Within a dielectric-dependent hybrid+SOC, the junction between BaGeO<sub>3</sub> and KNbO<sub>3</sub>, pseudomorphic on KNbO<sub>3</sub>(001) (remark: this method failed a lab check: barrier for electrons) is found to have an electron barrier from BaGeO<sub>3</sub> into KNbO<sub>3</sub> of 1.043 eV.

the junction between CaHfO<sub>3</sub> and PbHf<sub>0.25</sub>Sn<sub>0.75</sub>O<sub>3</sub>, pseudomorphic on CaHfO<sub>3</sub>(001) was studied in a dielectric-dependent hybrid+SOC (remark: this method failed a lab check: barrier for electrons), where its electron barrier from CaHfO<sub>3</sub> into PbHf<sub>0.25</sub>Sn<sub>0.75</sub>O<sub>3</sub> equals -2.482 eV.